formula  space group  method  formation enthalpy [eV per atom]
InGa2BSb4  P-4m2  DFT (PBEsol)  0.15